HISS gives interstitial O in amorphous InGaZnO4 (cooled at 270 K/ps) (at a site where it rests at charge 0 as a peroxide ion, with O bonded to Ga at 1.98 Å, Ga at 2.12 Å, and O bonded to In at 2.09 Å, In at 2.22 Å) (remark: a learned potential made the glass; not checked against measurements, and a related check on crystals missed; one site in one model) a transition level below conduction band (0/-2) of 1.66 eV and a transition level above valence band (0/-2) of 1.53 eV.
PBEsol predicts that the band of the antisymmetric N-H stretch of weakly hydrogen-bonded NH2 bonded to Si (2 modes per cell) at the reacting site before the step N-H* + SiH3(NiPr2) → N-SiH3* + HNiPr2 on β-Si3N4(0001) with NH2 and NH coverages of 6.0 and 6.0 nm⁻² (1.5 nm² cell) has a mean length of the stretching bonds of 1.023 Å.
HSE06+D3(BJ)//r²SCAN+rVV10 gives Pt_2/CH3–Si(111) (one CH3 on each top-layer Si atom) (lowest form found, unreacted with the surface) (remark: the same calculation in r2SCAN+rVV10 missed its lab check; includes a reaction with the surface; rests on an intact structure that is metastable against reacting with the surface) a binding energy per atom against isolated adatoms (positive if bound) of -1.76 eV and an energy to detach one atom as an isolated adatom of -3.52 eV.
RPBE-D3//r²SCAN+rVV10 predicts that HfCp(NMe2)3 adsorbed on α-quartz SiO2(0001) with 9.7 geminal silanols per nm² (coverage 0.70 per nm², intact) (remark: the same calculation in r2SCAN+rVV10 missed its lab check; at best metastable, as a reacted form is lower in r2SCAN+rVV10) has an adsorption energy (negative if bound) of -0.71 eV.
r²SCAN on HSE06 geometries predicts that interstitial Ta in monoclinic HfO2 (space group P21/c) (charge 0, spin 1/2, about C1 symmetry, nucleus: O with 4 Hf at 2.13 to 2.31 Å and 1 Ta at 2.19 Å, 2.19 Å from the atom with the most spin) (remark: in a test radical the isotropic part was over 25% off the all-electron value) has an isotropic ¹⁷O hyperfine coupling a of -20.0 MHz and an axial ¹⁷O hyperfine coupling b (A∥ = a + 2b) of -1.42 MHz.
HSE06 predicts that the point defect Sn_Si in Si2N2O (disilicon dinitride oxide) (space group Cmc21, No. 36) (net spin 0 μB at charge 0 and 1 μB at charge -1) (remark: one charge is never the lowest (negative U)) has a transition level above valence band (0/-1) of 5.11 eV and a transition level below conduction band (0/-1) of 1.49 eV.